Computed values

At the DFT-PBEsol level, a CaMg2Bi2(0001) slab (P-3m1) (22.8 Å slab) shows a surface formation energy of 0.56 J/m2.
According to DFT-r2SCAN, an In4GaP5(11-20) slab (R3m) (4.1 Å slab) has a surface formation energy of 0.57 J/m2.
According to DFT-r2SCAN, Hf6ZrTiO16 (Amm2) (remark: doubtful: it includes the strain energy of another functional's geometry) has a heat of formation of -3.79 eV per atom.
According to DFT (LDA), a sheet of HfVS4 (P2/m) (1 monolayer) has a magnetic moment per atom of 0.13 μ_B/atom.
At the HSE03 level, Ga3Al5P8 (P3m1) shows a calculated largest spacing between adjacent energy levels near the Fermi level of 2.216 eV and a calculated HOMO-LUMO gap of 2.216 eV.
At the MACE-MPA-0 (machine-learned potential) level, a neutral O vacancy (site 8 of 8) in CdZn3O4 (Cm) (32-atom cell, from the pure elements) shows an E_f of 3.70 eV.
According to DFT-HSE06, the (100) surface of ZrSiTe (P4/nmm) (20.4 Å film) (remark: doubtful: the step to a band edge, which was taken from another method's bands, may not hold here) has a work function of 4.11 eV.
According to rev-vdW-DF2, ZrHfS3Se (P3m1) has a calculated largest spacing between adjacent energy levels near the Fermi level of 0.423 eV and a calculated HOMO-LUMO gap of 0.423 eV.